Formula & Case & Theory & C$_Q$(⁶⁹Ga) [MHz] & Atomic spin population (Voronoi partitioning) [electrons] \\
\hline
wurtzite gallium nitride & Mo at an interstitial site, charge +2, spin 1, about Cs symmetry, nucleus: Ga with 4 N at 1.93 to 1.96 Å, 3.88 Å from the atom with the most spin & DD-PBE0 on HSE06 geometries & 5.21 & 0.014 \\